the gas-phase ligand exchange Hf(CH3)2F2 + Al(CH3)3 → Hf(CH3)3F + Al(CH3)2F
functional: ωB97X-D3(BJ)
Hf-C distance (new bond in the first product): 2.21 Å
Hf-C Mayer bond order (new bond in the first product): 1.00
Hirshfeld charge on the Hf in the first product: 0.84 e
Al-F distance (new bond in the second product): 1.67 Å
Al-F Mayer bond order (new bond in the second product): 1.06
Hirshfeld charge on the Al in the second product: 0.65 e